Computed values

RPBE predicts that S diffusion along the (20-21)[1-210] symmetric tilt grain boundary in hcp Ru (remark: the same calculation in r2SCAN missed its lab check) has an E$_m$ of the S–vacancy complex on Ru sites, ∥ [1$\bar{2}$10] of 1.65 eV, an E$_m$ of the S–vacancy complex on Ru sites, ∥ [10$\bar{1}$$\bar{4}$] of 3.23 eV, a diffusion barrier of the S interstitial or interstitialcy along [1$\bar{2}$10] of 1.13 eV and a diffusion barrier of the S interstitial or interstitialcy along [10$\bar{1}$$\bar{4}$] of 3.08 eV. RPBE ΔSCF on r²SCAN+rVV10 geometries predicts that a C atom (bonded to 3 H and N; one of 2 alike) of intact adsorbed AlH3(NEtMe2) on clean Cu(111) surface (at a coverage of 1.14/nm²) (remark: not checked against measurements; at best metastable, as a reacted form is lower; the hole is probably overscreened in this small cell; a charge-transfer final state, so the main line may lie higher) has a core-level C 1s binding-energy shift (relative to C bonded to 3 H and N in gaseous AlH3(NEtMe2), after adding the adsorbate-free surface's work function) of -0.26 eV.